DFT results

At the DFT (r2SCAN) level, the (01-15) face of rhombohedral sodium lanthanum titanate in R32 shows a VBM depth below vacuum of 6.44 eV.
According to DFT (r2SCAN), rhombohedral Sn3Ag3Ni16As7 in R3m has a mean atomic volume of 13.4 Å³/atom.
At the G0W0@r²SCAN, with the vacuum from r²SCAN level, the (11-20) surface of Mg2ScAlO5 in R3m shows a G0W0 ionization potential of the most stable surface of 7.31 eV and an electron affinity χ of the lowest-energy surface from G_0W_0 of 0.73 eV.
At the DFT (r2SCAN) level, CsNb16V9Cr12Si6Bi2 in P-6m2 shows a density of 7.29 g/cm3, a decomposition energy (negative if stable) of 109 meV atom⁻¹, a cohesive energy E_c of 4.99 eV per atom and a N(E_F) of 0.55 per eV per atom.
At the r²SCAN+U level, orthorhombic Pa2Pt2Y2Ce7O24 in Immm shows a density of 8.11 g/cm3 and a decomposition energy (negative if stable) of 36 meV atom⁻¹.
According to r²SCAN+rVV10, monoclinic TiPb3O6 in Cc has a formation energy per atom of -1.80 eV per atom.
At the DFT (r2SCAN) level, monoclinic Nb24As17S10 in Cm shows an incompressibility of 142 GPa.
According to r²SCAN+rVV10, triclinic Sn15AgCsTe15 in P1 has a mean atomic volume of 32.4 Å³/atom.
According to DFT (r2SCAN), the (20-21) surface of YCu2Al3 in P6/mmm has a γ_surf of 1.43 J m⁻².
According to r²SCAN+rVV10, orthorhombic SnHfO4 in Pnc2 has a net spin moment of 0.00 μB per atom.
At the hybrid DFT (HSE06) level, tetragonal ordered Mg0.5Cd0.5SnAs2 in I-4 shows a theoretical minimum direct energy gap of 0.78 eV and a theoretical band gap in the presence of spin-orbit coupling of 0.69 eV.
According to RPBE, the (210) face of orthorhombic CoTaSi in Pnma has a RPBE-calculated carbon adsorption energy ΔE_C* of 1.91 eV.